Simulation summary

Formula, Symmetry, System, Method, Remark, Result, experiment
NbMo2CrN4, P2/m, under biaxial strain of +1.5% in the (100) plane, AM05, -, density of states within about 0.2 eV of the Fermi level 0.535 states/eV per atom; spin polarisation near the Fermi level -0.98 %; largest spin moment on one atom 0.489 μB, -
RuCo3Si4, R3, -, DFT-r2SCAN, -, density of states within about 0.2 eV of the Fermi level 0.457 states/eV per atom; spin polarisation near the Fermi level -46.11 %; largest spin moment on one atom 0.566 μB, -
Ag2Pb, Fm-3m, -, DFT-PBEsol, doubtful, density of states within about 0.2 eV of the Fermi level 0.396 states/eV per atom, -
Ta, Im-3m, at 5 gigapascals, r2SCAN+rVV10, -, "density of states within about 0.2 eV of the Fermi level 1.216 states/eV per atom; mean Fermi velocity 6.403 10⁵ m/s; Drude plasma energy (mean over directions) 9.143 eV; resistivity times mean free path, ρλ (mean over directions) 4.204 10⁻¹⁶ Ω m²", Ta (Im-3m) at ambient pressure: plasma energy 6.2 eV
SiIn, I-4m2, at 1 gigapascals, PW91, -, density of states within about 0.2 eV of the Fermi level 0.514 states/eV per atom; mean Fermi velocity 10.02 10⁵ m/s, -
TaNi3Cu3Ga, Pmmm, "[100] axis strained by -2.4%, remaining dimensions unchanged", PBE+SOC, -, density of states within about 0.2 eV of the Fermi level 0.991 states/eV per atom, -
ordered Hf0.5Ti0.5N, Pmmn, -, PBE+rVV10L, -, density of states within about 0.2 eV of the Fermi level 0.328 states/eV per atom, -
rock-salt SiC, -, -, RPBE, -, density of states within about 0.2 eV of the Fermi level 0.144 states/eV per atom, -
AuAgZn2, Fm-3m, -, PBE+D3, -, density of states within about 0.2 eV of the Fermi level 0.241 states/eV per atom; mean Fermi velocity 14.19 10⁵ m/s, -
CsCl-type NiAl, -, -, rSCAN, -, density of states within about 0.2 eV of the Fermi level 0.395 states/eV per atom; mean Fermi velocity 7.650 10⁵ m/s, -
LiSn2C4, Amm2, -, DFT (LDA), -, density of states within about 0.2 eV of the Fermi level 0.237 states/eV per atom, -
Ge3Si2C3, Pm, +2.4% biaxial strain in the (100) plane, DFT (LDA), -, density of states within about 0.2 eV of the Fermi level 0.034 states/eV per atom, -